CsClO4 (P4/nmm) by DFT-HSE06 => calculated least direct gap 7.59 eV
CaNiMoO4(O2) (P-1) by r2SCAN+U => calculated least direct gap 1.58 eV
Cd6TeSe5 (Pmm2) by DFT-HSE06 => calculated least direct gap 1.22 eV, calculated band gap with spin-orbit coupling 1.11 eV
NaTcO(AsO₄) (C2/c, monoclinic) by DFT-HSE06 => calculated least direct gap 2.63 eV
Ca₂NiN₂ (calcium nickel nitride) (I4/mmm, tetragonal) by DFT-r2SCAN => calculated least direct gap 1.06 eV
Lu2MoO5 (P4/m) by DFT-HSE06 => calculated least direct gap 1.51 eV
Y3SbO6 (I213) by DFT-HSE06 => calculated least direct gap 3.53 eV, calculated band gap with spin-orbit coupling 3.51 eV
LaMn₃AlN₄ (lanthanum manganese aluminum nitride) (P1̄, triclinic) by DFT-r2SCAN => calculated least direct gap 0.60 eV
ZnAl₂SnO₆ (zinc aluminum tin oxide) (P1, triclinic) by r2SCAN+rVV10 => calculated least direct gap 2.62 eV
CrRuO₅ (chromium ruthenium oxide) (P4/n, tetragonal) by HSE06+D3 => calculated least direct gap 1.74 eV, density 4.94 g/cm³
Cr2Zn (I4/mmm) by DFT-r2SCAN => calculated least direct gap 0.46 eV
Ti₂GeO₅ (P2₁/c, monoclinic) by r2SCAN+U => calculated least direct gap 1.45 eV
ReCN (P6̄m2, hexagonal) by DFT-r2SCAN => calculated least direct gap 0.43 eV
CoIr₂S₅ (cobalt iridium sulfide) (P2₁/m, monoclinic) by HSE06+D3 => calculated least direct gap 2.11 eV, density 7.29 g/cm³
MgIBr (P3m1, trigonal) by DFT-HSE06 => calculated least direct gap 4.27 eV
Y3WN5 (Pnma) by DFT-r2SCAN => calculated least direct gap 1.63 eV